Simulation summary

crystal	space group	theory	remark	energy relative to the Pmma phase [meV atom⁻¹]
B1 SiC	-	GFN1-xTB (tight binding)	-	262.6
SiSn	Fm-3m	r2SCAN meta-GGA	doubtful: it includes the strain energy of another functional's geometry	-96.13